Simulation summary

compound & space group & system & theory & result \\
\hline
orthorhombic CoGeS$_{3}$ & C222$_{1}$ & double counting: following, bands: r2scan, kelvin: 600 & r2SCAN+DMFT at 600 K, paramagnetic & maximum persistent local magnetic moment along one axis in the paramagnetic state (DMFT) 2.70 μB; largest DMFT instantaneous on-site magnetic moment (z component) 2.77 μB \\
beta-B$_{2}$O$_{3}$ & - & (010) facet & r2SCAN meta-GGA & valence band maximum below the vacuum level 8.26 eV \\
tetragonal GdHfLiO$_{4}$ & I$\bar{4}$m2 & - & r2SCAN meta-GGA & magnetization M 0.00 μB/atom \\
monoclinic ordered CuSe$_{0.2}$S$_{0.8}$ & C2/m & - & r2SCAN+rVV10 & volume 17.1 Å^3/atom \\